Computed values

Au2Cu2Sn [No. 107], neutral antisite Cu on the Au sublattice (10-fold site), 25-atom cell / r2SCAN / mean outward shift of the defect site's first shell of neighbours: -0.086 Å / largest shift of a host atom: 0.127 Å
NpNi2Si2 [I4/mmm], neutral Ni vacancy, 40-atom cell / PBEsol / mean outward shift of the defect site's first shell of neighbours: -0.186 Å / largest shift of a host atom: 0.186 Å
Zr3TaTe8 [No. 166], neutral Te-site vacancy (next to 3 Zr), 24-atom cell / r2SCAN+D3(BJ) / mean outward shift of the defect site's first shell of neighbours: -0.002 Å / largest shift of a host atom: 0.047 Å
PdAl5 [No. 140], neutral Al-site vacancy (10-fold site), 48-atom cell / r2SCAN / mean outward shift of the defect site's first shell of neighbours: -0.090 Å / largest shift of a host atom: 0.148 Å